Computed values

## CaCl$_{3}$FRb$_{2}$ (Immm, no. 71)
r2SCAN + SOC results
valence spin splitting: 0.00 meV
valence spin splitting coefficient α: 0.00 eV Å
conduction spin splitting: 0.00 meV
conduction spin splitting coefficient α: 0.00 eV Å

## BrF$_{4}$Fr$_{5}$ (C2/m, no. 12)
r2SCAN+rVV10 shifted to the HSE06 gap results
onset of direct absorption at 1 per μm: 5.47 eV
computed onset above band gap: 0.38 eV
onset of direct absorption at 10 per μm: 6.60 eV
direct absorption at 589 nm: 0.00 per μm
efficiency of an ideal solar cell 0.5 μm thick by direct absorption: 0.0 %

## Ge$_{2}$SiV$_{5}$ (I4/mcm, no. 140)
r2SCAN meta-GGA results
plasma frequency: 1.36 eV
rms Fermi velocity: 1.58 ×10⁵ m/s
resistivity times mean free path: 48.1 ×10⁻¹⁶ Ω m²
lowest plasma frequency: 1.35 eV
highest plasma frequency: 1.37 eV
resistivity times mean free path along best axis: 46.5 ×10⁻¹⁶ Ω m²

## Cs2RbTlF6 (Fm-3m)
r2SCAN meta-GGA results
formation energy: -2.66 eV/atom

## CaZrZn (I4/mmm)
r2SCAN meta-GGA results
remark: elastically unstable
elastic constant (C11): 76.3 GPa
elastic constant (C12): 20.9 GPa
elastic constant (C13): 26.0 GPa
elastic constant (C33): 86.2 GPa
elastic constant (C44): -29.9 GPa
elastic constant (C66): 27.6 GPa

## Al$_{9}$LaNi$_{3}$ (R32, no. 155)
r2SCAN meta-GGA results
formation energy: -0.51 eV/atom

## Mg$_{2}$MnO$_{4}$Zn (I$\bar{4}$2m, no. 121)
r2SCAN+U results
electrons per atom (filled shells, Zn 3d): 9.9
band centre from the valence band top (filled shells, Zn 3d): -5.08 eV
electrons per atom (filled shells, Mn 3d): 5.2
band centre from the valence band top (filled shells, Mn 3d): -2.12 eV
electrons per atom (filled shells, O 2p): 5.4
band centre from the valence band top (filled shells, O 2p): -3.09 eV

## Sc2HfCo2 (Cmmm)
r2SCAN meta-GGA results
electrons per atom (filled shells, Sc 3d): 1.9
band centre from the Fermi level (filled shells, Sc 3d): -1.48 eV
electrons per atom (filled shells, Hf 5d): 3.2
band centre from the Fermi level (filled shells, Hf 5d): -2.69 eV
electrons per atom (filled shells, Co 3d): 7.8
band centre from the Fermi level (filled shells, Co 3d): -2.25 eV

## BaCaZr8(PO4)12 (P-1)
HSE06 hybrid DFT results
computed band gap: 6.31 eV

## F$_{4}$RbRh (I4/mcm, no. 140)
r2SCAN shifted to the HSE06 gap results
refractive index at long wavelengths: 1.72
electronic permittivity: 2.97
refractive index at 589 nm: 1.79
birefringence at long wavelengths: 0.109
birefringence at 589 nm: 0.170
Abbe number: 13

## CoO$_{6}$Sr$_{2}$Ti (Fm$\bar{3}$m, no. 225)
r2SCAN+U results
energy above hull: 39 meV/atom
density: 5.59 g/cm³

## Mg3Ag2In (P4/mmm)
r2SCAN meta-GGA results
interband ε2 (0.5 eV): 44
interband ε2 (0.75 eV): 43
interband ε2 (1 eV): 63
interband ε2 (1.25 eV): 44
interband ε2 (1.5 eV): 27
interband ε2 (2 eV): 14